Q: What does DFT-PBEsol give for a two-dimensional CuInP₂S₆ monolayer of the CuInP₂S₆ type (relaxed from a polar start, dipole pointing up) (remark: the same calculation in r2SCAN+rVV10 missed its lab check; another form is lower than the polar one)?
A: The height of the mobile cation above the layer's middle is 1.371 Å.